We ran DD-RSH-CAM on the O_N defect in sinoite (disilicon dinitride oxide) (remark: further charges may be stable) and found that its (+1/-1) CTL above the VBM is 5.68 eV and its (+1/-1) CTL below the CBM is 2.45 eV.